First-principles data

α-cristobalite SiO2(101) with 4.9 single silanols per nm², band of the O-H stretch of weakly hydrogen-bonded OH bonded to Si (the higher in wavenumber of 2 such; one mode per cell) at the reacting site before the step O-HfCl3* + NH3 → O-HfCl2(NH2)* + HCl (earlier: HfCl4 binds at O-H and loses Cl as HCl), 1.6 nm² cell / r²SCAN+rVV10 (remark: not checked against measurements) / infrared intensity I⊥ (per cell, field perpendicular to the surface plane) 2.7 km/mol
low-density a-InGaZnO4 (ρ = 4.75 g/cm³), In atom (bonded to 5 O at 2.10 to 2.14 Å), defect-free, quenched sample 2 / LAK on r²SCAN geometries (remark: such values missed their lab check, which had only other elements; a learned potential made the glass) / ¹¹⁵In quadrupolar coupling constant C_Q 168 MHz